With rev-vdW-DF2, we obtain for the band of the N-H stretch of weakly hydrogen-bonded NH bonded to two Si (mixed with the N-H stretch of hydrogen-bonded NH bonded to two Si; one mode per cell) at the reacting site after the step Mo(CO)6 → Mo(CO)5* + CO on β-Si3N4(0001) with 6.0 NH2 and 6.0 NH per nm² (1.5 nm² cell) (remark: such values missed their lab check in r2SCAN+rVV10; the product may have lower forms) a harmonic vibrational wavenumber ν̃ of 3362 cm-1.
With rev-vdW-DF2 with HSE06 band edges, we obtain for a Ru dopant on an Al site in rhombohedral lanthanum aluminate (atoms exchanged with reservoirs of the pure elements) (remark: not checked against measurements) a midgap formation energy of 6.84 eV and a q minimizing the formation energy E_f(q) at EF = Eg/2 above the VBM of 0.00 e.
Calculations on the 90-degree Shockley partial in zinc sulfide [No. 216] (Burgers vector 1/6⟨112⟩, line along ⟨110⟩, glide plane (111), core structure: glide set, unreconstructed, dipole array with cores 18 Å apart) with dielectric-dependent r2SCAN hybrid on r2SCAN geometries (remark: the same calculation in r2SCAN missed its lab check) yield a mean dislocation core energy difference from the lowest r2SCAN structure, averaged over S and Zn cores of 0.006 eV/Å.
With DFT (r2SCAN), we obtain for an O atom (bonded to 1 In, 1 Ga and 3 Zn; to 1 In, 1 Ga and 2 Zn without the defect; 3.93 Å from the defect) at an O vacancy (charge 0; the missing O was bonded to 1 In, 1 Ga and 2 Zn; nearest metals Zn at 1.6 Å, In at 1.9 Å, Zn at 2.3 Å, Ga at 2.5 Å and Zn at 3.2 Å) in amorphous In-Ga-Zn-O (In:Ga:Zn = 1:1:2) (remark: such values missed their lab check; a learned potential made the glass; it may ionize in a larger cell; includes a lasting rearrangement of the glass) a ¹⁷O quadrupolar coupling constant C_Q of -1.86 MHz and a quadrupolar asymmetry parameter ηQ of 0.45.
Calculations on the gas-phase oxidative addition Ru(cymene) + SiH2Cl2 → RuH(SiHCl2)(cymene) (cymene: p-cymene) with ωB97X-D3(BJ) yield a Hirshfeld charge of the ruthenium atom in the product of 0.16 e.
Calculations on the aqueous cleavage of the Zr-N bond of ZrF3-NHZr(OH)3 (a cluster model of the oxidised surface of a nitride of Zr) by HF2⁻ (3 further explicit waters, etchant at 1 mol/L, a path on which the metal first binds the new group) with r2SCAN-D4/SMD//B3LYP-D4 (remark: this method missed its lab check; the change with temperature is unreliable; another path, with a much lower barrier, may be taken instead; the metal has fewer neighbors than in many solids, so may react far more easily than its film; the metal may hold too few waters; ωB97M-V's barriers on metals are below measured ones; forms with a further bridge, which can be much lower, were left out) yield a log10 of the pseudo-first-order Eyring rate constant per bond in s⁻¹ at 80 °C and 1 mol/L etchant of 1.5.
Calculations on cyclo[CH(SiH2)CHCHCHCH] adsorbed on the Si-terminated (011) surface of MnP-type RhSi (b < a < c) with r2SCAN+rVV10//rev-vdW-DF2 (remark: the same calculation in rev-vdW-DF2 missed its lab check) yield a formation energy E_f with respect to gaseous SiH4, CH4 and H2 of 3.93 eV.
With DFT-PBEsol, we obtain for cobalt as a solute on the (110) face of molybdenum [No. 229] (unreconstructed vicinal (5 4 -1) surface, steps along [1-11], terrace width 11.5 Å, one Co per 8.1 Å of step length, Co substituting for a step-edge Mo atom) a Co site moment, m(Co) of 0.3 Bohr magnetons.
Calculations on HCHO(ads) → CH2(ads) + O(ads) on RhAl(110) with mixed Al/Rh termination with harmonic transition-state theory on optB88-vdW//rev-vdW-DF2 (remark: the same calculation in rev-vdW-DF2 missed its lab check on barriers) yield a base-10 logarithm of the forward reaction rate constant in s⁻¹ at 200 °C of 8.7, a base-10 logarithm of the forward reaction rate constant in s⁻¹ at 300 °C of 9.5, a base-10 logarithm of the forward reaction rate constant in s⁻¹ at 400 °C of 10.1, a log10 of the reverse reaction rate per site in s⁻¹ at unit coverages and 300 °C of 4.9 and a log10 of the fraction of gas-phase collisions with the surface that lead to reaction at 300 °C of 0.0.
With LAK with a full core hole on r2SCAN geometries, we obtain for an O atom (neighbours Ga at 1.82 Å (which has 5 O), In at 2.04 Å (6 O), In at 2.13 Å (6 O)) in amorphous In-Ga oxide (In:Ga = 1:1) (defect-free, quenched sample 2, rearranged to a lower form, 1 eV broadening, energy scale calibrated to ZnO's measured peak) (remark: such values missed their lab check; a learned potential made the glass) an O K-edge absorption onset at a cross section of 0.25 Mb of 532.16 eV, a normalized first moment of the O K-edge XAS spectrum over 528–548 eV of 538.52 eV, a photon energy of the 1st of 3 absorption maxima at the oxygen K edge of 534.7 eV, an O K-edge XAS peak position (peak 2 of 3) of 538.4 eV and an O K-edge photoabsorption peak location (no. 3 of 3) of 544.1 eV.
With transition-state theory on rev-vdW-DF2//r2SCAN+rVV10, we obtain for tetrakis(ethylmethylamido)hafnium adsorbed on hydroxylated monoclinic ZrO2(-111), with 4.5 bridging OH per nm² (1.33 nm² cell, gas at 10 Pa) (remark: not checked against measurements; includes a rearrangement of the surface) a log10 of the equilibrium fractional coverage by the intact molecule at 250 °C, ignoring reactions of -5.7.
Calculations on C randomly substituted for Si in cobalt monosilicide [No. 198] (Si-site fraction 24%, overall site fraction 12.0/100) with DFT-PBEsol (remark: many defects may have changed form on relaxing; not fully relaxed) yield a smallest nearest-neighbour separation between carbon atoms of 2.46 Å, a minimum C–Si nearest-neighbor distance of 1.96 Å, a minimum C–Co nearest-neighbor distance of 1.80 Å, a smallest nearest-neighbour separation between silicon atoms of 2.53 Å, a minimum Si–Co nearest-neighbor distance of 2.14 Å and a smallest nearest-neighbour separation between cobalt atoms of 2.33 Å.
Calculations on In2O3 (Ia-3) doped on In sites at an atomic ratio Y/(Y + In) = 6.25% (1.9×10²¹ cm⁻³) (ordered array of neutral impurities, 6 nearest-neighbor O, pure host's r2SCAN lattice, local symmetry 2, spin-orbit coupling neglected) with LAK on r2SCAN geometries (remark: not checked against measurements; another form is close in energy, and other methods may prefer it) yield a doping-induced valence band edge shift (aligned at the host cores) of -0.035 eV, a band-unfolding weight of the VBM state of 95 %, an Y share of the VB edge of 0.3 %, a dopant-induced CB edge shift (host-core reference) of 0.196 eV, a Bloch character retained by the conduction band edge of 93 % and a fraction of the conduction band edge state on yttrium of 1.5 %.
Calculations on a free-standing wurtzite (P6_3mc) GaN(11-20) slab with 11 cation layers (no adsorbates) with one-shot HSE06 on r2SCAN+rVV10 orbitals and geometries (remark: not checked against measurements; the k-mesh can miss a band edge) yield an ionisation potential averaged over the two faces of 6.66 eV, an electron affinity averaged over both surfaces of 3.60 eV and a calculated band gap Eg (counting any surface states) of 3.06 eV.
With ωB97M-V//PBE0-D3(BJ), we obtain for the gas-phase reaction Ag(NEtMe) → AgH + MeN=CHMe (remark: not checked against measurements) a ΔH(298 K) of reaction of 16.3 kJ mol⁻¹, a reaction Gibbs free energy at 298 K and 1 bar of -26 kJ mol⁻¹, a reaction Gibbs free energy at 500 K and 1 bar of -55 kJ mol⁻¹ and a reaction Gibbs free energy at 700 K and 1 bar of -84 kJ mol⁻¹.
Calculations on MoCl5 adsorbed on a full inhibitor layer of phenol (bound by phenol + OH* → C6H5O* + H2O; 3.6 per nm²) on a-Al2O3 (7.2 OH/nm²) (1.11 nm² supercell) with rev-vdW-DF2//r2SCAN+rVV10 (remark: not checked against measurements; one patch of a glass that a learned potential made; the slab has a lower form) yield a molecular adsorption energy, E(surface + molecule) − E(surface) − E(molecule) of -0.62 eV.
With DFT (r2SCAN), we obtain for a stack of orthorhombic Hf0.5Zr0.5O2 between W(001) electrodes (interface number 2) (remark: one small model of the interface; the same calculation in HSE06 failed its lab check on electron barriers) a metal/oxide valence band offset, EF − EV(oxide) of 3.21 eV.
With HSE06 ΔSCF on r2SCAN+rVV10 geometries, we obtain for an Al atom (in C4H10Al; bonded to 2 C, and to 2 N of the surface) of the adsorbed product of the step N-H* + AlEt3 → N-AlEt2* + C2H6 on AlN(10-10), with one NH2 on each top Al and one H on each top N (coverage 1.08 per nm²) (remark: not checked against measurements; the product may have lower forms) an Al 2p3/2 CLS (reference: Al coordinated to 3 C in a free Et3Al molecule) of -1.85 eV.
With ωB97M-V//ωB97X-D3(BJ), we obtain for the gas-phase dissociative ionization e⁻ + GaBr3(NCMe) → GaBr2(NCMe)⁺ + Br + 2 e⁻ (NCMe: acetonitrile) (remark: not checked against measurements) a reaction threshold energy from thermochemistry at 0 K of 9.89 eV.
With HSE06 on r2SCAN geometries, we obtain for an O atom (bonded to 1 In, 1 Ga and 1 Zn; 3.24 Å from the defect) at interstitial H (charge -1; as a hydroxyl; nearest metals Ga at 2.4 Å, Ga at 2.5 Å, Zn at 2.5 Å, Zn at 2.7 Å and In at 2.9 Å) in underdense amorphous InGaZnO4 of density 5.53 g/cm³ (remark: such values missed their lab check; a learned potential made the glass; metals trap two of the electrons, and in HSE06 such forms are almost never as stable as charge +1; includes a lasting rearrangement of the glass) a ¹⁷O quadrupolar coupling constant C_Q of 5.30 MHz.
With r2SCAN+rVV10, we obtain for the reaction [C2H5O]* + HfCl4 → Cl* + [C2H5O]HfCl3* at a full inhibitor layer of ethanol (bound by EtOH → C2H5O* + ½ H2; 5.7 per nm²), less one molecule per cell, on bare Ru(0001) (1.57 nm² cell) (remark: not checked against measurements; an unconfirmed saddle) an energy of the transition state with respect to the separated reactants of -3.08 eV.
With r2SCAN with half a core hole, we obtain for an O atom (of a hydroxyl; neighbours Ga at 1.96 Å (which has 4 O), In at 2.28 Å (5 O), In at 2.35 Å (5 O); H at 0.972 Å; 0.97 Å from the defect) at interstitial H (charge +1; as a hydroxyl; nearest metals Ga at 2.4 Å, In at 2.7 Å, In at 2.7 Å, Ga at 2.9 Å and Ga at 3.1 Å) in amorphous In-Ga-Zn-O (In:Ga:Zn = 4:1:1) (1 eV smearing, energy calibration from the experimental ZnO peak position) (remark: such values missed their lab check; a learned potential made the glass) an O K-edge absorption onset at a cross section of 0.25 Mb of 534.26 eV, a normalized first moment of the O K-edge XAS spectrum over 528–548 eV of 539.97 eV, a photon energy of the 1st of 3 absorption maxima at the oxygen K edge of 537.1 eV, an O K-edge XAS peak position (peak 2 of 3) of 539.7 eV and an O K-edge photoabsorption peak location (no. 3 of 3) of 546.9 eV.
Calculations on an O atom (neighbours In at 2.08 Å (which has 5 O), In at 2.16 Å (5 O), In at 2.17 Å (7 O), In at 2.38 Å (7 O); 2.75 Å from the defect) at an O vacancy (charge +1; the missing O was bonded to 4 In; nearest metals In at 1.9 Å, In at 2.1 Å, In at 2.3 Å, In at 2.5 Å and Ga at 3.4 Å) in amorphous In-Ga-O with In:Ga = 2:1 with DFT (r2SCAN) (remark: a learned potential made the glass; it may ionize in a larger cell; this form is never the stable one in HSE06) yield a s-like net spin within the atom's PAW radius of 0.004 electrons and an α minus β p-electron population in the atom's PAW sphere of 0.032 electrons.
Calculations on the reaction AlH* + 2 F* → Al vacancy + AlHF2(g) at a top Al atom (originally bonded to 5 F) on α-AlF3(01-12) at its fivefold site (1.92 nm² cell) with RPBE//r2SCAN+rVV10 (remark: not checked against measurements; a state may be metastable) yield an energy to desorb the etch product of 2.82 eV.